Crystal & Symmetry & Case & Theory & Remark & Result \\
\hline
Sc$_{3}$RuCoAl$_{4}$ & P-6, no. 174 & - & r2SCAN & - & average volume per atom 16.8 A^3/atom \\
Ba$_{2}$MoO$_{4}$ & I4/mmm, no. 139 & (001)-oriented surface, 13.5 Å film & r2SCAN & - & surface energy per unit area 0.50 J m-2 \\
Sc$_{2}$Ge$_{2}$Te$_{5}$ & R3m, no. 160 & neutral germanium interstitial (Ge$_{i}$), 36-atom cell, from the pure elements & LDA & doubtful: it includes the strain energy of another functional's geometry & formation energy 0.79 eV \\
MoReS4 & Pmmn & sheet, 2 layers & r²SCAN+rVV10 & - & electron work function 4.55 eV \\